Task: estimate the r2SCAN-L result for Cu4Al4Te3SeS4 [P1, triclinic] (remark: doubtful: it includes the strain energy of another functional's geometry).
Answer: mixing energy relative to CuAlSeS and CuAlTeS in the P-4 structure 3.722 meV per atom